Simulation summary

Compound; System; Theory; Remark; Result
fluorine-functionalized amorphous HfO2 at a coverage of 6.7 F/nm²; "reaction MoO2Cl2 → MoO2Cl* + Cl* at a full inhibitor layer of butanethiol (bound by BuSH + F* → C4H9S* + HF; 4.2 per nm²), less one molecule per cell,, in-plane cell area 1.19 nm²"; r2SCAN+rVV10; "not checked against measurements; an unconfirmed saddle; one patch of a glass that a learned potential made; the slab has a lower form"; shift of the transition-state energy by the inhibitor, inhibited less uninhibited surface, each at its best site 0.85 eV
clean (100) surface of TiN; "reaction SiMe2(C2H4CF3)(NMe2) → C7H15F3NSi* + H* (by C-H scission, with the H going to the surface's N; SiMe2(C2H4CF3)(NMe2) = (dimethylamino)dimethyl(3,3,3-trifluoropropyl)silane), in-plane cell area 1.16 nm²"; optB88-vdW//r2SCAN+rVV10; not checked against measurements; reaction energy with the products still adsorbed and the surface annealed, referenced to the separated reactants -0.47 eV